With r2SCAN+rVV10 with HSE06 band edges, we obtain for the HfO2(001) (Pbca)/cubic BaSe(100) heterointerface, coincidence cell 2 a valence offset (film less substrate) of -2.52 eV and a conduction offset (film less substrate) of 0.821 eV.

Calculations on MoO3 on HfNBr with r2SCAN+rVV10 with HSE06 band edges (remark: unreliable, as it has next to no gap) yield an electron barrier from the lower sheet into the upper of -2.10 eV.

Calculations on the interface between K(110) and ZrO2(−111) (baddeleyite structure) with r2SCAN+rVV10 yield a spacing of 1.86 Å.

With r2SCAN+rVV10, we obtain for a film of cubic Na2S(111) on monoclinic LaNbO4(22-1) a work of separation of 0.573 J/m², a shortest distance across of 2.15 Å and an interface dipole of -1.01 eV.

With r2SCAN+rVV10 with HSE06 band edges, we obtain for the interface between W(110) and HfO2(001) (baddeleyite structure) an electron barrier of 1.53 eV.

With r2SCAN+rVV10 with HSE06 band edges, we obtain for the orthorhombic BaBr2(001)/orthorhombic ScAlN2(010) [wurtzite (10-10)] heterointerface, coincidence cell 2 a valence offset (film less substrate) of -2.18 eV and a conduction offset (film less substrate) of -1.20 eV.

Calculations on a film of trigonal MgCl2(0001) on rhombohedral CsICl2(11-20), coincidence cell 3 with r2SCAN+rVV10 yield a work of separation of 0.172 J/m², a shortest distance across of 3.61 Å and an interface dipole of -0.174 eV.

With r2SCAN+rVV10, we obtain for a vertical Bi2Te2S/GeH heterostructure of monolayers a binding energy of 8.82 meV/Å², a spacing of 2.84 Å and an interface dipole of -0.00130 eV.

With r2SCAN with HSE06 band edges, we obtain for La deposited on BAs(001) (remark: this method failed a lab check: a barrier's change between two contacts on one III–V crystal; this method failed a lab check: a barrier's change between two nitrides or other such compounds on Si or Ge) an electron barrier of 1.17 eV and a hole barrier of 0.592 eV.

Calculations on orthorhombic CaO4Rh2 [Pnma, orthorhombic] with DFT-HSE06 yield a calculated least direct gap of 2.77 eV.

Calculations on a film of cubic TiN(100) on cubic CaO(100) with r2SCAN+rVV10 (remark: this method failed a lab check: work of separation) yield a work of separation of 0.632 J/m².

Calculations on a film of hexagonal Zn(0001) on cubic Ge(111) with r2SCAN+rVV10 (remark: this method failed a lab check: work of separation) yield a work of separation of 1.35 J/m².